A pair made of a phosphorus-for-silicon substitution and a silicon vacancy in low quartz (SiO2) (charge 0, spin 1/2, about C1 symmetry, nucleus: O with 2 Si at 1.67 Å, part of the defect, 2.86 Å from the atom with the most spin) was studied in HSE06, where its principal component of A(¹⁷O) with the smallest absolute value equals -0.03 MHz, its principal component of A(¹⁷O) with the second-largest magnitude equals 0.94 MHz, its ¹⁷O HFC principal value A_ii (greatest in magnitude) equals 1.00 MHz and its A_iso^core(¹⁷O) equals -0.03 MHz.

Within HSE06, a vacancy of Al in α-Al2O3 (space group R-3c) (charge -2, spin 1/2, about C1 symmetry, nucleus: O with 4 Al at 1.84 to 1.98 Å, 2.62 Å from the atom with the most spin) is found to have a principal component of A(¹⁷O) with the smallest absolute value of 2.27 MHz, a principal component of A(¹⁷O) with the second-largest magnitude of 2.30 MHz, a ¹⁷O HFC principal value A_ii (greatest in magnitude) of -9.08 MHz and an A_iso^core(¹⁷O) of 2.79 MHz.

Within HSE06, W on Hf's site in monoclinic HfO2 (space group P21/c) (charge +1, spin 1/2, about C1 symmetry, nucleus: O with 1 W at 2.05 Å and 3 Hf at 2.18 to 2.29 Å, 2.05 Å from the atom with the most spin) is found to have a principal component of A(¹⁷O) with the smallest absolute value of 3.21 MHz, a principal component of A(¹⁷O) with the second-largest magnitude of 5.67 MHz, a ¹⁷O HFC principal value A_ii (greatest in magnitude) of -6.54 MHz and an A_iso^core(¹⁷O) of 0.84 MHz.

A pair made of interstitial oxygen and interstitial oxygen in monoclinic ZrO2 (space group P21/c) (charge +1, spin 1/2, about C1 symmetry, nucleus: O with 1 O at 1.45 Å and 3 Zr at 2.14 to 2.37 Å, part of the defect, 3.83 Å from the atom with the most spin) was studied in HSE06, where its principal component of A(¹⁷O) with the smallest absolute value equals 0.31 MHz, its principal component of A(¹⁷O) with the second-largest magnitude equals 0.69 MHz, its ¹⁷O HFC principal value A_ii (greatest in magnitude) equals 0.90 MHz and its A_iso^core(¹⁷O) equals -0.11 MHz.

Cu on Ti's site in rutile TiO2 (space group P42/mnm) (charge +2, spin 5/2, about C1 symmetry, nucleus: O with 3 Ti at 1.91 to 2.03 Å, 3.51 Å from the atom with the most spin, mean of 2 alike) was studied in HSE06 (remark: a lower, rearranged state exists), where its principal component of A(¹⁷O) with the smallest absolute value equals 0.25 MHz, its principal component of A(¹⁷O) with the second-largest magnitude equals -0.56 MHz, its ¹⁷O HFC principal value A_ii (greatest in magnitude) equals -2.88 MHz and its A_iso^core(¹⁷O) equals 0.94 MHz.

A pair made of a nitrogen-for-oxygen substitution and an indium vacancy in ZnGaInO4 (space group P2/m) (Ga and Zn ordered in rows, charge 0, spin 1, on the In site with 6 O at a mean 2.19 Å and the O site with 1 Ga and 3 In at a mean 2.15 Å, about C1 symmetry, nucleus: O with 1 N at 1.23 Å, part of the defect, 1.23 Å from the atom with the most spin) was studied in HSE06, where its principal component of A(¹⁷O) with the smallest absolute value equals 44.0 MHz, its principal component of A(¹⁷O) with the second-largest magnitude equals -68.1 MHz, its ¹⁷O HFC principal value A_ii (greatest in magnitude) equals -81.8 MHz and its A_iso^core(¹⁷O) equals 65.0 MHz.

A pair made of an interstitial hydrogen atom and interstitial oxygen in ZrHfO4 (space group Pc) (polar orthorhombic phase, Hf and Zr in alternate (001) planes, charge 0, spin 1/2, about C1 symmetry, nucleus: O with 1 O at 2.05 Å, 2 Zr at 2.10 to 2.16 Å and 1 Hf at 2.20 Å, 2.05 Å from the atom with the most spin) was studied in HSE06 (remark: this charge is never the stable one), where its principal component of A(¹⁷O) with the smallest absolute value equals 2.84 MHz, its principal component of A(¹⁷O) with the second-largest magnitude equals 3.35 MHz, its ¹⁷O HFC principal value A_ii (greatest in magnitude) equals -199 MHz and its A_iso^core(¹⁷O) equals 58.2 MHz.

A fluorine-for-oxygen substitution in hexagonal La2O3 (charge 0, spin 1/2, on the O site with 6 La at a mean 2.73 Å, about C3v symmetry, nucleus: O with 4 La at 2.33 to 2.46 Å, 2.46 Å from the atom with the most spin, mean of 3 alike) was studied in HSE06 (remark: this charge is never the stable one; the defect's images may have set the spin's place), where its principal component of A(¹⁷O) with the smallest absolute value equals 1.12 MHz, its principal component of A(¹⁷O) with the second-largest magnitude equals 1.15 MHz, its ¹⁷O HFC principal value A_ii (greatest in magnitude) equals -9.52 MHz and its A_iso^core(¹⁷O) equals 2.51 MHz.

Within HSE06, N on O's site next to a vacancy of O in rutile SnO2 (space group P42/mnm) (charge +2, spin 1/2, about C2v symmetry, nucleus: O with 3 Sn at 2.06 to 2.08 Å, 2.99 Å from the atom with the most spin, mean of 4 alike) is found to have a principal component of A(¹⁷O) with the smallest absolute value of 1.11 MHz, a principal component of A(¹⁷O) with the second-largest magnitude of 1.38 MHz, a ¹⁷O HFC principal value A_ii (greatest in magnitude) of -2.76 MHz and an A_iso^core(¹⁷O) of 0.72 MHz.